Simulation summary

We ran optB88-vdW//rev-vdW-DF2 on the reaction Ru(hfac)2* → Ru(hfac)* + hfac* on Ru(0001) (hfac: hexafluoroacetylacetonate) (remark: this method puts whole depositions too far uphill) and found that its reaction energy with each species adsorbed separately is 0.44 eV.
When SiF(CH3)3* dissociation into SiF(CH3)2* and CH3* on Mo(110) is calculated with r²SCAN+rVV10//rev-vdW-DF2 (remark: not checked against measurements), the reaction energy with each species adsorbed separately is -1.15 eV.
We ran RPBE//rev-vdW-DF2 on CH3N(CH2)NH2* → CH3N(CH)NH2* + H* on W(110) (remark: not checked against measurements) and found that its reaction energy with each species adsorbed separately is -0.71 eV.
When the reaction O-H* + Ti(NMe2)4 → O-Ti(NMe2)3* + HNMe2 (Ti(NMe2)4 = tetrakis(dimethylamido)titanium) at a full inhibitor layer of acetic acid (bound by AcOH + OH* → C2H3O2* + H2O; 3.4 per nm²), less one molecule per cell, on a-SiO2 (4.1 OH/nm²) (1.45 nm² periodic slab model) is calculated with ωB97M-V//r²SCAN+rVV10 (remark: not checked against measurements; one patch of a glass that a learned potential made; the separated products may be too high; the slab has a lower form), the ΔE, separated reactants → separated products is -1.01 eV.
When the reaction CH3C(O)CC(CH2)O* → CH3C(O)CC(CH)O* + H* on Ir(211) is calculated with optB88-vdW//rev-vdW-DF2 (remark: not checked against measurements), the reaction energy with each species adsorbed separately is -0.16 eV.
When loss of one I atom from adsorbed SiIN(CH3)2 to the surface, forming SiN(CH3)2* and I*, on Si-terminated TiSi2 (C54) (111) is calculated with RPBE//rev-vdW-DF2 (remark: not checked against measurements), the reaction energy with each species adsorbed separately is 0.07 eV.